Computed values

[DFT (r2SCAN)] gallium arsenide, arsenic–hydrogen complex (As(Ga)–H(i)): (+/−) thermodynamic transition level above the valence band edge = 0.84 eV
[r²SCAN with HSE06 band edges] perovskite strontium stannate in Pnma, No. 62, fluorine incorporated on the oxygen sublattice, Wyckoff 4c, x = 0.49, y = 0.25, z = 0.57, in the chemical potential limit that most favors the defect (remark: further charges may be stable): defect formation energy with EF halfway between the VBM and CBM = -0.37 eV
[hybrid DFT (HSE06)] gallium phosphide, cadmium–vacancy complex (Cd(Ga)–v(Ga)) (remark: Cd_Ga–v_Ga(0) can rearrange into a lower defect; the host may rearrange around Cd_Ga–v_Ga(0); Cd_Ga–v_Ga can rearrange into a lower defect): metastable (0/−) thermodynamic transition level above the valence band edge = 1.45 eV, metastable (0/−) thermodynamic transition level below the conduction band edge = 0.79 eV
[r²SCAN with HSE06 band edges] monoclinic ordered CuAlTe0.5S1.5 in C2, No. 5, missing tellurium atom: no. of unpaired electrons for defect charge +2 = 0.00, no. of unpaired electrons for defect charge 0 = 0.00, no. of unpaired electrons for defect charge -1 = 1, no. of unpaired electrons for defect charge -2 = 0.00
[hybrid DFT (HSE06)] monoclinic Ba2MgB2S6 in C2/m, No. 12, (1 0 0) slab, terminated by S over Ba, from the bulk band edges: CBM depth below vacuum = 2.35 eV
[r²SCAN+rVV10 with HSE06 band edges] orthorhombic SbAsSe3 in Pnma, No. 62, nitrogen incorporated on the selenium sublattice, Wyckoff 4c, x = 0.3, y = 0.25, z = 0.71, in the chemical potential limit that most favors the defect: defect formation energy with EF halfway between the VBM and CBM = 2.47 eV
[r²SCAN+rVV10 with HSE06 band edges] orthorhombic Cd3SeS2 in Fdd2, No. 43, dysprosium incorporated on the cadmium sublattice, 16b position, fractional coordinates 0.0, 0.25, 0, optimal growth conditions for forming the defect: defect formation energy with EF halfway between the VBM and CBM = 0.43 eV
[r²SCAN with HSE06 band edges] hexagonal Sr3GaN3 in P6_3/m, No. 176, hydrogen interstitial: (+/0) thermodynamic transition level above the valence band edge = 1.41 eV, (+/0) thermodynamic transition level below the conduction band edge = 0.02 eV
[r²SCAN+rVV10 with HSE06 band edges] cubic ordered In0.875Al0.125P in F-43m, No. 216, missing aluminum atom, in the growth limit that most favours this defect (remark: further charges may be stable): formation energy in the +1 charge state with the Fermi level at the valence band maximum = 1.62 eV, formation energy in the 0 charge state with the Fermi level at the valence band maximum = 2.98 eV, formation energy in the -1 charge state with the Fermi level at the valence band maximum = 4.16 eV, formation energy in the -2 charge state with the Fermi level at the valence band maximum = 5.26 eV, formation energy in the -3 charge state with the Fermi level at the valence band maximum = 6.00 eV
[r²SCAN with HSE06 band edges] Mg2(SeO3)F2 in Pnma, F vacancy, in the growth that favours it most (remark: further charges may be stable): formation energy in the +1 charge state with the Fermi level at the valence band maximum = -1.43 eV, formation energy in the 0 charge state with the Fermi level at the valence band maximum = 3.54 eV, formation energy in the -1 charge state with the Fermi level at the valence band maximum = 8.71 eV
[r²SCAN+rVV10] orthorhombic ordered InAs0.25P0.75 in Amm2, No. 38, neutral missing phosphorus atom, Wyckoff 4d, x = 0, y = 0.25, z = 0.62, phosphorus-rich growth conditions: E_f = 2.92 eV
[DFT (r2SCAN)] InAlN2 in Pmc21, (110) surface, ending in InAlN2 over InAlN2: outward relaxation of surface Al atoms relative to the slab center = -0.37 Å, outward relaxation of surface In atoms relative to the slab center = -0.12 Å